Relaxed structures from a DFT study of these cases:
- a 2-atom Al cluster on α-cristobalite SiO2(101) with 2.4 OSiMe3 and 2.4 OH per nm²
- a single Al adatom on α-cristobalite SiO2(101) with 2.4 OSiMe3 and 2.4 OH per nm²
- a 3-atom Al cluster on α-cristobalite SiO2(101) with 2.4 OSiMe3 and 2.4 OH per nm²
- a 4-atom Al cluster on α-cristobalite SiO2(101) with 2.4 OSiMe3 and 2.4 OH per nm²
- a 5-atom Al cluster on α-cristobalite SiO2(101) with 2.4 OSiMe3 and 2.4 OH per nm²
- a 6-atom Al cluster on α-cristobalite SiO2(101) with 2.4 OSiMe3 and 2.4 OH per nm²

They can include metastable forms and reference structures, such as a clean host or a free molecule. Learned potentials proposed many of the starting structures, and made any amorphous part.

A slab (Al2C12H48O64Si36, net moment 2 μB), relaxed in r2SCAN+rVV10 with the first 40 atoms held:
162
Lattice="12.8567 0 0 -2.0524 12.6918 0 0 0 30.6" pbc="T T F"
H 7.08 2.814 2
H 3.353 5.987 2
H -0.375 9.16 2
H 8.755 12.333 2
H 1.73 0.184 2.474
H 10.859 3.357 2.474
H 7.132 6.53 2.474
H 3.405 9.703 2.474
O 5.86 1.102 3.332
O 2.133 4.275 3.332
O 11.262 7.448 3.332
O 7.535 10.621 3.332
Si 6.589 2.542 3.355
Si 2.862 5.715 3.355
Si -0.866 8.888 3.355
Si 8.264 12.061 3.355
Si 2.254 0.294 3.843
O 9.266 0.518 3.774
Si 11.383 3.467 3.843
O 5.539 3.691 3.774
Si 7.656 6.64 3.843
O 1.812 6.864 3.774
Si 3.929 9.813 3.843
O 10.942 10.037 3.774
O 0 2.816 3.898
O 9.129 5.989 3.898
O 5.402 9.162 3.898
O 1.675 12.335 3.898
Si 5.232 0.017 4.345
O 2.383 1.84 4.29
Si 1.505 3.19 4.345
O 11.512 5.013 4.29
Si 10.634 6.363 4.345
O 7.785 8.186 4.29
Si 6.907 9.536 4.345
O 4.058 11.358 4.29
O 7.806 2.577 4.414
O 4.078 5.75 4.414
O 0.351 8.923 4.414
O 9.48 12.096 4.414
Si 9.106 1.723 4.837
Si 5.378 4.894 4.845
Si 1.649 8.068 4.837
Si 10.779 11.231 4.846
O 10.412 2.673 4.866
O 6.681 5.846 4.864
O 2.955 9.018 4.863
O -0.782 12.199 4.868
O 5.247 0.639 5.836
O 10.67 7.014 5.822
O 6.949 10.17 5.835
O 1.497 3.796 5.854
O 8.924 1.121 6.32
O 5.19 4.302 6.332
O 1.437 7.465 6.312
O 10.601 10.587 6.317
O 5.835 8.286 7.24
Si 4.792 0.252 7.34
O 9.625 5.118 7.261
Si 10.242 6.611 7.324
Si 6.488 9.76 7.328
O 2.034 11.493 7.289
O 0.44 2.005 7.445
Si 1.121 3.477 7.391
O 7.394 3.796 7.722
O 3.641 6.909 7.66
Si 2.168 7.561 7.746
O 11.089 0.597 7.78
Si 9.584 1.196 7.786
Si 5.888 4.369 7.789
O -0.105 10.032 7.827
Si -1.602 10.624 7.794
O 3.727 1.332 7.889
O 9.122 7.63 7.879
O 5.388 10.801 7.886
O 0.041 4.515 7.991
O 6.082 0.29 8.307
Si 12.586 0.85 8.286
O 9.702 2.712 8.329
O 2.428 3.542 8.326
Si 8.881 4.104 8.279
O 5.963 5.89 8.341
O 11.527 6.708 8.29
Si 5.105 7.255 8.252
O 2.31 9.088 8.252
O 7.735 9.801 8.347
Si 1.394 10.423 8.326
O -1.485 12.181 8.254
O 8.686 0.303 8.766
O 5.018 3.468 8.796
O 1.277 6.725 8.787
O 10.31 9.806 8.805
Si 5.279 12.107 8.837
Si 3.646 2.617 8.866
Si -0.086 5.866 8.883
Si 8.967 8.899 8.88
O 8.901 4.673 9.792
O 5.039 7.849 9.758
O 1.458 10.965 9.842
O 12.625 1.195 9.928
H 4.648 8.717 9.897
H 8.415 5.476 9.998
H 12.271 2.03 10.26
H 0.7 11.415 10.259
O 3.382 2.169 10.382
O -0.314 5.552 10.441
O 8.696 8.379 10.364
H -0.112 8.654 10.426
O 5.084 11.68 10.369
H 7.509 2.075 10.604
H 5.801 1.734 10.896
H 11.084 8.289 10.893
H 3.984 5.175 11.065
C -0.741 8.273 11.236
C 6.799 1.663 11.327
H 1.019 3.903 11.334
H 6.873 6.049 11.342
Al -1.562 12.495 11.319
H 2.24 7.074 11.376
H 6.365 9.915 11.352
H 9.676 0.333 11.537
H 5.349 4.18 11.576
C 4.32 4.455 11.816
Si -0.151 6.589 11.752
Si 5.208 12.603 11.761
Si 3.253 2.927 11.865
Si 8.05 8.159 11.882
C 1.458 3.311 12.138
H 8.462 5.676 12.063
C 7.613 6.36 12.087
H 5.618 8.497 12.084
H -0.654 8.986 12.061
C 6.492 9.149 12.116
H 6.839 2.305 12.211
H 0.903 2.37 12.248
C 1.635 6.794 12.242
C 6.979 12.656 12.341
H 3.049 11.771 12.587
H 2.081 5.912 12.696
H 7.378 11.698 12.67
H 4.326 4.966 12.782
H 10.649 5.735 12.823
H 1.702 7.614 12.963
H 9.625 9.714 12.961
C 4.068 11.793 12.98
H 3.297 0.802 13.103
H 1.32 3.854 13.076
C 11.699 5.815 13.11
H 7.13 6.238 13.061
C 9.299 8.685 13.148
H 6.51 9.643 13.089
H 9.117 0.667 13.176
H 4.868 1.607 13.238
C 3.793 1.77 13.21
H 10.184 8.053 13.173
H 4.381 10.761 13.152
H 12.059 4.807 13.324
Al 10.428 12.564 13.733
H 4.052 12.306 13.943
H 11.754 6.394 14.035
H 8.841 8.662 14.141
H 3.489 2.182 14.177

A slab (Al2C12H48O64Si36, net moment 2 μB), relaxed in PBEsol with the first 40 atoms held:
162
Lattice="12.8567 0 0 -2.0524 12.6918 0 0 0 30.6" pbc="T T F"
H 7.08 2.814 2
H 3.353 5.987 2
H -0.375 9.16 2
H 8.755 12.333 2
H 1.73 0.184 2.474
H 10.859 3.357 2.474
H 7.132 6.53 2.474
H 3.405 9.703 2.474
O 5.86 1.102 3.332
O 2.133 4.275 3.332
O 11.262 7.448 3.332
O 7.535 10.621 3.332
Si 6.589 2.542 3.355
Si 2.862 5.715 3.355
Si -0.866 8.888 3.355
Si 8.264 12.061 3.355
Si 2.254 0.294 3.843
O 9.266 0.518 3.774
Si 11.383 3.467 3.843
O 5.539 3.691 3.774
Si 7.656 6.64 3.843
O 1.812 6.864 3.774
Si 3.929 9.813 3.843
O 10.942 10.037 3.774
O 0 2.816 3.898
O 9.129 5.989 3.898
O 5.402 9.162 3.898
O 1.675 12.335 3.898
Si 5.232 0.017 4.345
O 2.383 1.84 4.29
Si 1.505 3.19 4.345
O 11.512 5.013 4.29
Si 10.634 6.363 4.345
O 7.785 8.186 4.29
Si 6.907 9.536 4.345
O 4.058 11.358 4.29
O 7.806 2.577 4.414
O 4.078 5.75 4.414
O 0.351 8.923 4.414
O 9.48 12.096 4.414
Si 9.106 1.721 4.845
Si 1.65 8.065 4.847
O 10.416 2.673 4.883
Si 5.38 4.891 4.859
O 6.687 5.848 4.882
O 2.961 9.017 4.883
Si 10.783 11.234 4.866
O -0.77 12.195 4.881
O 10.673 7.003 5.839
O 5.277 0.627 5.851
O 1.518 3.81 5.856
O 6.939 10.158 5.855
O 8.872 1.123 6.328
O 1.417 7.45 6.325
O 5.193 4.3 6.358
O 10.617 10.632 6.367
O 9.631 5.085 7.275
Si 10.262 6.576 7.347
O 5.852 8.26 7.28
O 2.122 11.453 7.328
Si 4.854 0.231 7.369
O 0.502 1.92 7.353
Si 1.138 3.41 7.384
Si 6.51 9.739 7.365
O 11.116 0.569 7.631
O 3.647 6.872 7.645
Si 9.62 1.17 7.762
O 7.396 3.768 7.761
Si 5.888 4.355 7.826
Si 2.165 7.518 7.759
O 3.771 1.299 7.918
O 9.144 7.59 7.936
O -0.086 10.09 7.877
Si -1.595 10.682 7.862
O 0.036 4.429 8.015
O 5.412 10.763 7.981
O 6.147 0.293 8.345
Si 12.552 0.895 8.32
O 9.741 2.684 8.342
O 2.438 3.504 8.344
Si 8.896 4.067 8.306
O 11.555 6.66 8.318
Si 5.095 7.235 8.285
O 2.308 9.04 8.293
O 5.971 5.875 8.404
O 7.777 9.778 8.373
Si 1.433 10.411 8.367
O -1.527 12.202 8.431
O 8.766 0.272 8.792
O 1.301 6.656 8.818
Si 3.656 2.583 8.9
O 5.023 3.461 8.857
Si -0.066 5.787 8.902
Si 9.008 8.877 8.922
O 10.362 9.773 8.86
Si 5.34 12.105 8.901
O 12.393 1.478 9.835
O 8.932 4.619 9.835
O 4.975 7.829 9.798
H 11.954 2.342 9.919
H 4.564 8.707 9.89
O 1.547 10.946 9.895
H 8.383 5.392 10.057
O 3.386 2.106 10.412
O 8.762 8.386 10.434
H 0.757 11.267 10.391
O -0.307 5.454 10.467
O 5.162 11.736 10.463
H 7.664 2.227 10.835
H 0.089 8.633 10.821
H 11.197 8.263 10.947
H 5.972 1.754 11.127
H 6.842 6.038 11.303
H 9.948 0.36 11.358
C -0.686 8.161 11.449
H 6.407 9.938 11.408
C 6.992 1.71 11.539
H 0.89 3.669 11.508
H 3.941 4.909 11.673
H 2.24 6.779 11.661
Si -0.196 6.396 11.849
Si 5.491 12.646 11.841
Si 8.052 8.121 11.919
H 0.715 1.969 11.989
Si 3.095 2.587 11.977
Al -1.455 11.44 11.982
H 8.428 5.618 12.056
C 7.582 6.322 12.072
H 5.618 8.494 12.076
C 6.51 9.132 12.148
C 1.275 2.898 12.193
H 5.226 3.805 12.217
C 7.321 12.645 12.204
C 4.165 4.068 12.349
H -0.748 8.716 12.414
H 7.713 11.641 12.425
H 7.011 2.28 12.483
C 1.556 6.471 12.469
H 2.986 0.257 12.701
H 10.49 5.589 12.755
H 1.909 5.513 12.875
H 3.486 11.655 12.924
H 7.072 6.184 13.042
H 9.576 0.589 13.083
H 4.604 0.919 13.099
C 3.531 1.15 13.086
C 11.537 5.595 13.097
H 6.524 9.59 13.15
H 9.617 9.624 13.137
Al 0.825 10.53 13.146
H 1.059 3.209 13.229
C 4.529 11.857 13.228
H 11.842 4.548 13.255
H 1.628 7.231 13.266
H 10.156 7.926 13.274
C 9.271 8.578 13.252
H 4.025 4.422 13.383
H 4.964 10.891 13.522
H 3.195 1.335 14.119
H 11.58 6.113 14.068
H 4.508 12.505 14.12
H 8.777 8.507 14.236

A slab (Al2C12H48O64Si36, net moment 2 μB), relaxed in rev-vdW-DF2 with the first 40 atoms held:
162
Lattice="12.8567 0 0 -2.0524 12.6918 0 0 0 30.6" pbc="T T F"
H 7.08 2.814 2
H 3.353 5.987 2
H -0.375 9.16 2
H 8.755 12.333 2
H 1.73 0.184 2.474
H 10.859 3.357 2.474
H 7.132 6.53 2.474
H 3.405 9.703 2.474
O 5.86 1.102 3.332
O 2.133 4.275 3.332
O 11.262 7.448 3.332
O 7.535 10.621 3.332
Si 6.589 2.542 3.355
Si 2.862 5.715 3.355
Si -0.866 8.888 3.355
Si 8.264 12.061 3.355
Si 2.254 0.294 3.843
O 9.266 0.518 3.774
Si 11.383 3.467 3.843
O 5.539 3.691 3.774
Si 7.656 6.64 3.843
O 1.812 6.864 3.774
Si 3.929 9.813 3.843
O 10.942 10.037 3.774
O 0 2.816 3.898
O 9.129 5.989 3.898
O 5.402 9.162 3.898
O 1.675 12.335 3.898
Si 5.232 0.017 4.345
O 2.383 1.84 4.29
Si 1.505 3.19 4.345
O 11.512 5.013 4.29
Si 10.634 6.363 4.345
O 7.785 8.186 4.29
Si 6.907 9.536 4.345
O 4.058 11.358 4.29
O 7.806 2.577 4.414
O 4.078 5.75 4.414
O 0.351 8.923 4.414
O 9.48 12.096 4.414
Si 9.104 1.719 4.85
O 10.418 2.672 4.893
Si 5.379 4.888 4.866
O 6.689 5.848 4.892
Si 1.648 8.063 4.855
O 2.963 9.016 4.893
Si 10.78 11.23 4.874
O -0.767 12.193 4.892
O 5.275 0.638 5.849
O 10.675 7.014 5.838
O 1.532 3.818 5.856
O 6.926 10.16 5.861
O 8.86 1.104 6.326
O 1.404 7.443 6.333
O 5.189 4.279 6.362
O 10.599 10.616 6.371
O 9.577 5.098 7.242
O 0.462 1.918 7.313
Si 10.22 6.59 7.338
O 5.815 8.264 7.291
O 2.08 11.448 7.299
Si 4.811 0.234 7.353
Si 1.101 3.411 7.371
Si 6.47 9.751 7.37
O 11.097 0.523 7.649
O 3.622 6.841 7.673
Si 9.608 1.156 7.763
O 7.38 3.727 7.804
Si 5.873 4.33 7.839
Si 2.141 7.5 7.777
O 3.703 1.298 7.876
O 9.096 7.619 7.901
O -0.104 10.053 7.88
Si -1.61 10.666 7.868
O -0.018 4.441 7.957
O 5.36 10.784 7.965
Si 12.545 0.884 8.306
O 9.761 2.683 8.313
Si 8.896 4.06 8.298
O 11.493 6.66 8.345
Si 5.078 7.218 8.297
O 2.302 9.028 8.312
O 6.083 0.308 8.36
O 2.371 3.496 8.381
O 5.97 5.861 8.401
O 7.725 9.802 8.399
Si 1.418 10.398 8.356
O -1.51 12.199 8.417
O 8.719 0.29 8.793
O 1.251 6.65 8.829
Si 3.606 2.562 8.894
O 4.975 3.445 8.856
Si -0.117 5.771 8.894
Si 8.962 8.885 8.924
O 10.324 9.781 8.875
Si 5.289 12.121 8.901
O 12.404 1.491 9.818
O 8.981 4.632 9.824
O 4.964 7.802 9.819
H 11.95 2.347 9.911
H 4.492 8.644 9.939
O 1.536 10.918 9.896
H 8.418 5.388 10.06
H 0.896 11.563 10.259
O 3.36 2.032 10.399
O -0.342 5.376 10.448
O 8.713 8.35 10.425
O 5.116 11.77 10.47
H 7.69 2.276 10.742
H -0.03 8.535 10.838
H 11.083 8.154 10.902
H 5.99 1.831 11.018
H 6.7 6.027 11.112
H 9.931 0.452 11.257
H 3.75 5.01 11.328
H 6.296 9.872 11.25
C -0.823 8.061 11.44
C 7.001 1.792 11.45
H 0.815 3.551 11.482
Si 7.541 0.035 11.813
H 2.107 6.75 11.841
Si 3.109 2.663 11.931
H 5.146 4.05 11.861
Si -0.335 6.296 11.855
Si 7.929 8.074 11.881
C 7.349 6.294 11.963
C 9.387 0.046 12.124
H 0.777 1.875 12.055
C 4.084 4.255 12.057
H 8.161 5.558 12.06
C 6.461 9.204 12.105
Al -1.553 11.502 12.06
C 1.272 2.85 12.194
H 5.541 8.618 12.256
H 7.747 11.743 12.34
H 7.007 2.397 12.372
H -0.921 8.619 12.393
H 10.331 5.357 12.569
C 1.377 6.41 12.594
H 3.348 0.41 12.89
H 6.723 6.193 12.866
H 9.611 0.694 12.989
C 11.339 5.415 13.004
H 1.732 5.464 13.018
H 6.618 9.829 12.997
H 3.499 11.808 12.979
H 4.004 4.701 13.06
C 3.718 1.412 13.179
H 4.81 1.36 13.245
H 1.058 3.197 13.217
H 11.689 4.383 13.162
H 9.97 7.727 13.324
C 9.112 8.408 13.293
H 9.492 9.445 13.26
Al 0.688 10.524 13.334
C 4.55 11.988 13.251
H 1.367 7.161 13.403
H 4.973 11.023 13.559
H 11.272 5.903 13.988
H 4.568 12.659 14.124
H 3.321 1.644 14.179
H 8.559 8.294 14.239

A slab (Al2C12H48O64Si36, net moment 2 μB), relaxed in PBEsol with the first 40 atoms held:
162
Lattice="12.8567 0 0 -2.0524 12.6918 0 0 0 30.6" pbc="T T F"
H 7.08 2.814 2
H 3.353 5.987 2
H -0.375 9.16 2
H 8.755 12.333 2
H 1.73 0.184 2.474
H 10.859 3.357 2.474
H 7.132 6.53 2.474
H 3.405 9.703 2.474
O 5.86 1.102 3.332
O 2.133 4.275 3.332
O 11.262 7.448 3.332
O 7.535 10.621 3.332
Si 6.589 2.542 3.355
Si 2.862 5.715 3.355
Si -0.866 8.888 3.355
Si 8.264 12.061 3.355
Si 2.254 0.294 3.843
O 9.266 0.518 3.774
Si 11.383 3.467 3.843
O 5.539 3.691 3.774
Si 7.656 6.64 3.843
O 1.812 6.864 3.774
Si 3.929 9.813 3.843
O 10.942 10.037 3.774
O 0 2.816 3.898
O 9.129 5.989 3.898
O 5.402 9.162 3.898
O 1.675 12.335 3.898
Si 5.232 0.017 4.345
O 2.383 1.84 4.29
Si 1.505 3.19 4.345
O 11.512 5.013 4.29
Si 10.634 6.363 4.345
O 7.785 8.186 4.29
Si 6.907 9.536 4.345
O 4.058 11.358 4.29
O 7.806 2.577 4.414
O 4.078 5.75 4.414
O 0.351 8.923 4.414
O 9.48 12.096 4.414
Si 9.106 1.721 4.849
Si 1.651 8.062 4.845
O 10.417 2.673 4.882
Si 5.379 4.89 4.856
O 6.686 5.848 4.881
O 2.955 9.024 4.885
Si 10.782 11.236 4.866
O -0.766 12.192 4.882
O 5.274 0.637 5.848
O 10.683 7.013 5.834
O 1.527 3.806 5.857
O 6.917 10.148 5.86
O 8.885 1.129 6.336
O 5.178 4.282 6.343
O 1.44 7.417 6.314
O 10.607 10.65 6.372
O 9.574 5.129 7.252
Si 10.235 6.606 7.339
O 2.07 11.522 7.349
Si 4.835 0.292 7.367
O 0.487 1.946 7.377
Si 1.129 3.433 7.389
O 5.783 8.318 7.351
Si 6.477 9.777 7.383
O 11.105 0.59 7.684
O 7.384 3.732 7.734
O 3.644 6.858 7.734
Si 9.617 1.215 7.779
Si 5.893 4.363 7.8
Si 2.163 7.498 7.759
O 3.75 1.362 7.897
O 9.127 7.648 7.895
O -0.119 10.113 7.894
Si -1.633 10.715 7.875
O 0.024 4.469 7.98
O 5.411 10.856 7.965
O 2.294 9.055 8.217
O 9.752 2.738 8.328
Si 8.867 4.097 8.288
O 6.033 5.893 8.32
O 11.509 6.666 8.337
Si 1.413 10.401 8.295
O 6.106 0.342 8.364
Si 12.547 0.927 8.359
O 2.412 3.541 8.373
Si 5.107 7.23 8.352
O 7.753 9.824 8.381
O -1.533 12.228 8.448
O 8.733 0.36 8.823
O 1.254 6.7 8.825
Si 3.648 2.63 8.91
O 5.01 3.513 8.853
Si -0.098 5.801 8.905
Si 8.978 8.906 8.916
O 10.33 9.81 8.871
Si 5.32 12.174 8.91
O 8.87 4.666 9.812
O 12.41 1.496 9.876
O 5.065 7.696 9.899
O 1.57 10.815 9.912
H 12.058 2.395 9.987
H 8.33 5.452 10.004
H 4.421 8.392 10.211
O 3.419 2.118 10.418
O 8.729 8.378 10.41
H 0.93 11.398 10.405
O -0.314 5.424 10.461
O 5.116 11.829 10.48
H 0.144 8.513 10.658
H 7.806 2.309 10.83
H 11.249 8.306 10.914
H 6.092 1.915 11.116
H 9.993 0.38 11.326
H 3.884 5.088 11.281
Al 2.746 9.863 11.346
C -0.619 8.147 11.369
H 6.398 9.952 11.412
C 7.107 1.828 11.532
H 0.905 3.652 11.515
H 6.836 6.129 11.525
H 2.239 6.751 11.748
Si 7.585 0.053 11.841
H 5.254 4.103 11.844
Si -0.211 6.385 11.84
Si 3.202 2.768 11.949
C 4.194 4.345 12.031
Si 8.11 8.2 11.95
H 0.894 1.961 12.081
H 8.497 5.697 12.07
C 1.371 2.946 12.219
C 7.665 6.406 12.199
H 5.676 8.544 12.207
C 6.559 9.201 12.2
C 7.366 12.659 12.169
H -0.569 8.778 12.284
H 7.716 11.634 12.357
H 7.145 2.406 12.471
C 1.517 6.432 12.519
H 10.444 5.627 12.728
H 1.854 5.472 12.935
H 9.754 9.783 12.943
H 3.421 0.563 13.029
H 4.127 4.821 13.022
H 3.472 11.995 13.013
H 9.656 0.571 13.061
C 11.486 5.629 13.08
H 4.941 1.497 13.218
C 3.845 1.57 13.216
H 1.16 3.286 13.247
H 7.285 6.277 13.227
H 10.271 8.101 13.213
C 9.398 8.766 13.174
H 6.607 9.722 13.17
Al 0.839 10.629 13.169
C 4.556 11.991 13.24
H 11.781 4.585 13.273
H 1.55 7.192 13.321
H 4.862 10.948 13.42
H 11.526 6.174 14.037
H 3.518 1.887 14.221
H 8.949 8.79 14.181
H 4.694 12.553 14.179

A slab (Al2C12H48O64Si36, net moment 2 μB), relaxed in rev-vdW-DF2 with the first 40 atoms held:
162
Lattice="12.8567 0 0 -2.0524 12.6918 0 0 0 30.6" pbc="T T F"
H 7.08 2.814 2
H 3.353 5.987 2
H -0.375 9.16 2
H 8.755 12.333 2
H 1.73 0.184 2.474
H 10.859 3.357 2.474
H 7.132 6.53 2.474
H 3.405 9.703 2.474
O 5.86 1.102 3.332
O 2.133 4.275 3.332
O 11.262 7.448 3.332
O 7.535 10.621 3.332
Si 6.589 2.542 3.355
Si 2.862 5.715 3.355
Si -0.866 8.888 3.355
Si 8.264 12.061 3.355
Si 2.254 0.294 3.843
O 9.266 0.518 3.774
Si 11.383 3.467 3.843
O 5.539 3.691 3.774
Si 7.656 6.64 3.843
O 1.812 6.864 3.774
Si 3.929 9.813 3.843
O 10.942 10.037 3.774
O 0 2.816 3.898
O 9.129 5.989 3.898
O 5.402 9.162 3.898
O 1.675 12.335 3.898
Si 5.232 0.017 4.345
O 2.383 1.84 4.29
Si 1.505 3.19 4.345
O 11.512 5.013 4.29
Si 10.634 6.363 4.345
O 7.785 8.186 4.29
Si 6.907 9.536 4.345
O 4.058 11.358 4.29
O 7.806 2.577 4.414
O 4.078 5.75 4.414
O 0.351 8.923 4.414
O 9.48 12.096 4.414
Si 9.105 1.72 4.851
O 10.419 2.673 4.892
Si 5.378 4.888 4.864
O 6.688 5.849 4.891
Si 1.649 8.059 4.854
O 2.958 9.022 4.895
Si 10.778 11.232 4.872
O -0.764 12.189 4.893
O 10.687 7.024 5.834
O 5.273 0.637 5.851
O 1.545 3.812 5.857
O 6.907 10.159 5.862
O 8.875 1.111 6.331
O 1.427 7.409 6.323
O 5.181 4.268 6.35
O 10.574 10.631 6.371
O 9.536 5.133 7.217
O 0.466 1.937 7.345
Si 10.202 6.614 7.329
O 5.744 8.319 7.327
O 2.028 11.517 7.34
Si 4.799 0.292 7.363
Si 1.105 3.432 7.377
Si 6.436 9.786 7.38
O 11.099 0.549 7.686
Si 9.615 1.196 7.772
O 7.375 3.709 7.783
Si 5.883 4.353 7.817
O 3.617 6.833 7.764
Si 2.135 7.484 7.781
O 3.703 1.372 7.866
O -0.023 4.475 7.919
O 9.086 7.664 7.864
O -0.147 10.054 7.863
Si -1.654 10.687 7.872
O 5.357 10.86 7.963
O 2.277 9.045 8.243
Si 12.551 0.906 8.341
O 9.772 2.73 8.301
Si 8.879 4.09 8.281
O 6.029 5.894 8.323
Si 5.092 7.228 8.348
Si 1.376 10.386 8.285
O 6.055 0.348 8.386
O 2.359 3.54 8.406
O 11.456 6.66 8.36
O 7.698 9.829 8.403
O -1.51 12.211 8.426
O 8.705 0.361 8.809
O 1.209 6.688 8.839
Si 3.612 2.621 8.909
O 4.973 3.513 8.859
Si -0.142 5.775 8.893
Si 8.933 8.904 8.915
O 10.288 9.815 8.885
Si 5.283 12.182 8.916
O 8.94 4.682 9.801
O 12.427 1.483 9.86
O 5.066 7.729 9.891
O 1.473 10.828 9.905
H 12.05 2.37 9.989
H 8.399 5.462 10.01
H 4.399 8.391 10.208
H 0.902 11.54 10.291
O 3.403 2.078 10.414
O -0.349 5.33 10.434
O 8.678 8.332 10.397
O 5.112 11.866 10.498
H -0.056 8.391 10.638
H 7.859 2.37 10.712
H 11.059 8.131 10.879
H 6.152 1.981 11.033
H 3.627 5.135 11.088
H 10.046 0.506 11.188
H 6.703 6.113 11.341
C -0.814 8.018 11.348
H 6.288 9.888 11.275
C 7.172 1.913 11.439
H 0.805 3.483 11.524
Al 2.596 9.914 11.459
H 5.098 4.3 11.634
Si 7.659 0.141 11.804
Si -0.38 6.263 11.842
Si 3.173 2.8 11.921
C 4.033 4.463 11.86
Si 7.991 8.155 11.918
C 9.514 0.052 12.037
H 2.07 6.684 11.952
H 0.939 1.81 12.12
H 8.259 5.639 12.11
C 7.444 6.375 12.115
C 6.502 9.259 12.149
C 1.334 2.832 12.233
H -0.787 8.664 12.244
H 7.833 11.717 12.158
H 5.604 8.651 12.341
H 7.218 2.526 12.354
H 10.254 5.351 12.502
C 1.293 6.357 12.662
H 3.971 4.985 12.826
H 9.794 0.615 12.943
C 11.249 5.412 12.962
H 9.649 9.645 13.028
H 6.664 9.915 13.017
H 3.66 0.692 13.108
H 1.61 5.409 13.111
H 6.928 6.278 13.085
H 3.611 12.175 13.134
C 3.957 1.746 13.248
H 11.592 4.382 13.153
C 9.254 8.633 13.215
Al 0.58 10.774 13.183
H 5.051 1.807 13.263
H 1.111 3.171 13.256
H 10.102 7.942 13.282
C 4.7 12.171 13.302
H 1.245 7.117 13.46
H 5.002 11.144 13.546
H 11.159 5.921 13.935
H 6.951 0.11 14.183
H 3.583 2.067 14.233
H 8.756 8.649 14.198

A slab (Al3C12H48O64Si36, net moment 1 μB), relaxed in r2SCAN+rVV10 with the first 40 atoms held:
163
Lattice="12.8567 0 0 -2.0524 12.6918 0 0 0 30.6" pbc="T T F"
H 7.08 2.814 2
H 3.353 5.987 2
H -0.375 9.16 2
H 8.755 12.333 2
H 1.73 0.184 2.474
H 10.859 3.357 2.474
H 7.132 6.53 2.474
H 3.405 9.703 2.474
O 5.86 1.102 3.332
O 2.133 4.275 3.332
O 11.262 7.448 3.332
O 7.535 10.621 3.332
Si 6.589 2.542 3.355
Si 2.862 5.715 3.355
Si -0.866 8.888 3.355
Si 8.264 12.061 3.355
Si 2.254 0.294 3.843
O 9.266 0.518 3.774
Si 11.383 3.467 3.843
O 5.539 3.691 3.774
Si 7.656 6.64 3.843
O 1.812 6.864 3.774
Si 3.929 9.813 3.843
O 10.942 10.037 3.774
O 0 2.816 3.898
O 9.129 5.989 3.898
O 5.402 9.162 3.898
O 1.675 12.335 3.898
Si 5.232 0.017 4.345
O 2.383 1.84 4.29
Si 1.505 3.19 4.345
O 11.512 5.013 4.29
Si 10.634 6.363 4.345
O 7.785 8.186 4.29
Si 6.907 9.536 4.345
O 4.058 11.358 4.29
O 7.806 2.577 4.414
O 4.078 5.75 4.414
O 0.351 8.923 4.414
O 9.48 12.096 4.414
Si 9.104 1.722 4.836
Si 5.377 4.891 4.848
Si 1.649 8.069 4.84
O 10.411 2.671 4.867
O 6.682 5.845 4.866
O 2.957 9.016 4.866
Si 10.778 11.235 4.854
O -0.774 12.19 4.866
O 5.279 0.638 5.835
O 1.521 3.803 5.85
O 10.675 6.998 5.829
O 6.939 10.152 5.845
O 8.88 1.126 6.313
O 5.181 4.296 6.336
O 1.432 7.486 6.325
O 10.586 10.639 6.345
O 9.625 5.062 7.233
O 2.129 11.408 7.24
Si 4.846 0.188 7.323
O 0.499 1.887 7.308
Si 10.257 6.55 7.321
O 5.894 8.22 7.26
Si 6.517 9.709 7.34
Si 1.13 3.373 7.36
O 11.102 0.582 7.643
O 7.381 3.771 7.726
O 3.643 6.942 7.663
Si 9.602 1.159 7.753
Si 5.868 4.324 7.8
Si 2.146 7.528 7.771
O -0.104 10.099 7.779
Si -1.614 10.668 7.826
O 3.741 1.216 7.894
O 9.144 7.562 7.905
O 5.402 10.715 7.939
O 0.03 4.38 7.991
O 6.126 0.234 8.303
Si 12.554 0.881 8.293
O 9.684 2.666 8.343
O 2.427 3.437 8.319
Si 8.877 4.064 8.267
O 11.548 6.607 8.284
Si 5.112 7.228 8.272
O 7.784 9.761 8.335
Si 1.394 10.424 8.301
O 5.916 5.833 8.393
O 2.214 9.031 8.372
O -1.55 12.179 8.404
O 8.739 0.227 8.735
O 5.009 3.383 8.785
O 1.295 6.594 8.763
O 10.357 9.743 8.809
Si 5.324 12.057 8.846
Si 3.646 2.515 8.851
Si -0.073 5.741 8.864
Si 9.008 8.855 8.875
O 12.446 1.479 9.797
O 8.903 4.674 9.77
O 5.051 7.836 9.776
O 1.425 11.058 9.795
H 12.055 2.35 9.914
H 8.439 5.502 9.929
H 4.674 8.713 9.9
H 1.071 11.943 9.924
O 3.39 2.007 10.354
O -0.299 5.415 10.422
O 8.734 8.344 10.367
O 5.14 11.679 10.396
H 0.058 8.512 10.484
H 7.618 2.127 10.599
H 11.208 8.227 10.828
H 5.931 1.712 10.915
H 3.873 4.97 11.162
C -0.644 8.149 11.24
H 9.867 0.366 11.309
C 6.94 1.677 11.329
H 6.408 9.903 11.325
H 0.92 3.617 11.406
H 6.838 6.071 11.418
H 2.261 6.79 11.595
H 5.239 4.004 11.724
Si -0.177 6.424 11.749
Si 5.417 12.634 11.745
Si 3.179 2.679 11.866
C 4.19 4.245 11.916
Si 8.091 8.155 11.881
H 0.842 1.974 12.04
C 1.359 2.932 12.131
H 8.435 5.65 12.075
C 7.616 6.369 12.127
H 5.669 8.53 12.141
H -0.574 8.834 12.089
C 6.552 9.169 12.117
H 6.971 2.302 12.226
C 7.235 12.676 12.154
C 1.567 6.496 12.387
H 7.646 11.707 12.437
H 10.525 5.616 12.643
H 1.91 5.552 12.807
H 3.368 11.762 12.798
H 4.13 4.736 12.89
H 9.683 9.722 12.933
H 3.369 0.469 12.957
H 9.44 0.669 12.995
C 11.55 5.66 13.019
C 3.775 1.467 13.141
H 1.169 3.324 13.134
H 7.171 6.285 13.125
H 10.245 8.064 13.142
C 9.36 8.696 13.13
H 6.608 9.707 13.065
C 4.408 11.875 13.109
H 4.86 1.392 13.177
H 11.876 4.635 13.216
H 1.628 7.255 13.172
H 4.784 10.886 13.37
H 11.551 6.205 13.965
H 4.43 12.497 14.007
H 3.43 1.78 14.131
H 8.917 8.674 14.13
Al 9.08 3.597 14.898
Al 6.598 3.909 15.24
Al 7.853 2.107 16.463
